First-principles data

- melt-quenched amorphous Si<sub>0.88</sub>Al<sub>0.12</sub>O<sub>1.03</sub>N<sub>0.61</sub>: r2SCAN+rVV10 (remark: a learned potential made the glass) density 2.706 g/cm³, Young's modulus 140 GPa, mean coordination of the cations 4.03, mean bond length 1.694 Å, formation energy -2.17 eV/atom
- amorphous In82W18 oxide: r2SCAN+rVV10 (remark: a learned potential made the glass) density 7.054 g/cm³, Young's modulus 93.0 GPa, mean coordination of the cations 5.72, mean bond length 2.115 Å, formation energy -1.90 eV/atom
- a-Co<sub>76</sub>P<sub>24</sub>: r2SCAN (remark: a learned potential made the glass) density 7.982 g/cm³, mean coordination 11.8, mean bond length 2.474 Å, formation energy -0.152 eV/atom
- melt-quenched amorphous B<sub>2</sub>O<sub>3</sub>-Y<sub>2</sub>O<sub>3</sub>-SiO<sub>2</sub> (molar ratio 61.4:14:24.6): r2SCAN+rVV10 (remark: a learned potential made the glass) density 2.751 g/cm³, Young's modulus 57.2 GPa, mean coordination of the cations 3.85, mean bond length 1.697 Å, formation energy -2.82 eV/atom
- amorphous In77Zn16Ga7 oxide: r2SCAN+rVV10 (remark: a learned potential made the glass) density 6.664 g/cm³, Young's modulus 103 GPa, mean coordination of the cations 5.31, mean bond length 2.123 Å, formation energy -1.77 eV/atom
- amorphous Co66Hf20Ni14: r2SCAN (remark: a learned potential made the glass) density 10.78 g/cm³, mean coordination 12.4, mean bond length 2.628 Å, formation energy -0.0929 eV/atom
- melt-quenched amorphous Al<sub>0.43</sub>B<sub>0.31</sub>Si<sub>0.18</sub>Ba<sub>0.08</sub>O<sub>0.87</sub>N<sub>0.45</sub>: r2SCAN+rVV10 (remark: a learned potential made the glass) density 3.071 g/cm³, Young's modulus 116 GPa, mean coordination of the cations 4.18, mean bond length 1.898 Å, formation energy -2.31 eV/atom
- melt-quenched amorphous Ta<sub>2</sub>O<sub>5</sub>-HfO<sub>2</sub>-SiO<sub>2</sub> (molar ratio 37:38.4:24.7): r2SCAN+rVV10 (remark: a learned potential made the glass) density 6.924 g/cm³, Young's modulus 91.0 GPa, mean coordination of the cations 5.41, mean bond length 1.953 Å, formation energy -3.17 eV/atom
- amorphous W56N34B10: r2SCAN (remark: a learned potential made the glass) density 14.59 g/cm³, mean coordination 8.69, mean bond length 2.524 Å, formation energy -0.0154 eV/atom
- amorphous Ti69La31 oxide: r2SCAN+rVV10 (remark: a learned potential made the glass) density 4.846 g/cm³, Young's modulus 100 GPa, mean coordination of the cations 6.29, mean bond length 2.167 Å, formation energy -3.51 eV/atom
- amorphous La69Si31 oxynitride with 15% N: r2SCAN+rVV10 (remark: a learned potential made the glass) density 5.410 g/cm³, Young's modulus 83.0 GPa, mean coordination of the cations 5.93, mean bond length 2.331 Å, formation energy -3.23 eV/atom
- melt-quenched amorphous In<sub>2</sub>O<sub>3</sub>-SiO<sub>2</sub>-SnO<sub>2</sub>-HfO<sub>2</sub> (molar ratio 57.5:18.9:15.7:7.9): r2SCAN+rVV10 (remark: a learned potential made the glass) density 6.518 g/cm³, Young's modulus 115 GPa, mean coordination of the cations 5.51, mean bond length 2.103 Å, formation energy -2.05 eV/atom
- a-Fe<sub>62</sub>B<sub>22</sub>Ta<sub>8</sub>W<sub>8</sub>: r2SCAN (remark: a learned potential made the glass) density 9.779 g/cm³, mean coordination 12.0, mean bond length 2.515 Å, formation energy 0.0630 eV/atom
- amorphous Ge11Sb9Te56Se24: r2SCAN+rVV10 (remark: a learned potential made the glass) density 5.284 g/cm³, Young's modulus 16.4 GPa, mean coordination 2.42, mean bond length 2.668 Å, formation energy -0.00180 eV/atom
- amorphous Si44La36Al20 oxide: a learned potential density 4.016 g/cm³, number density 69.05 atoms/nm³, mean coordination of the cations 5.192
- melt-quenched amorphous Al<sub>2</sub>O<sub>3</sub>-SiO<sub>2</sub>-Y<sub>2</sub>O<sub>3</sub> (molar ratio 40.4:52.9:6.6): a learned potential density 2.869 g/cm³, number density 77.39 atoms/nm³, mean coordination of the cations 4.433
- amorphous Ti59Al29Ta12 oxide: r2SCAN+rVV10 (remark: a learned potential made the glass) density 4.323 g/cm³, Young's modulus 124 GPa, mean coordination of the cations 5.30, mean bond length 1.908 Å, formation energy -3.23 eV/atom
- melt-quenched amorphous Ni<sub>56</sub>N<sub>24</sub>Si<sub>20</sub>: r2SCAN (remark: a learned potential made the glass) density 6.479 g/cm³, mean coordination 9.28, mean bond length 2.367 Å, formation energy -0.193 eV/atom
- melt-quenched amorphous SiO<sub>2</sub>-B<sub>2</sub>O<sub>3</sub>-TiO<sub>2</sub> (molar ratio 57.1:14.3:28.6): r2SCAN+rVV10 (remark: a learned potential made the glass) density 2.433 g/cm³, Young's modulus 54.9 GPa, mean coordination of the cations 3.90, mean bond length 1.633 Å, formation energy -2.93 eV/atom
- melt-quenched amorphous Si<sub>0.86</sub>Ti<sub>0.09</sub>Y<sub>0.05</sub>O<sub>1.18</sub>N<sub>0.53</sub>: a learned potential density 2.762 g/cm³, number density 76.11 atoms/nm³, mean coordination of the cations 4.16
- melt-quenched amorphous As<sub>48</sub>Se<sub>40.5</sub>Si<sub>11.5</sub>: a learned potential density 3.918 g/cm³, number density 33.15 atoms/nm³, mean coordination 2.722
- amorphous Y83Sc17 oxide: r2SCAN+rVV10 (remark: a learned potential made the glass) density 4.923 g/cm³, Young's modulus 114 GPa, mean coordination of the cations 6.07, mean bond length 2.256 Å, formation energy -3.80 eV/atom
- amorphous Hf37Zr36Al27 oxide: r2SCAN+rVV10 (remark: a learned potential made the glass) density 6.493 g/cm³, Young's modulus 141 GPa, mean coordination of the cations 5.85, mean bond length 2.045 Å, formation energy -3.57 eV/atom
- melt-quenched amorphous HfO<sub>2</sub>-BaO (molar ratio 83:17): r2SCAN+rVV10 (remark: a learned potential made the glass) density 8.568 g/cm³, Young's modulus 116 GPa, mean coordination of the cations 6.51, mean bond length 2.247 Å, formation energy -3.67 eV/atom